First-principles data

At the PBEsol+DMFT level, Ta3RhCo4Ir4 (space group P2/m, No. 10) shows a calculated band-gap energy of 0.00 eV.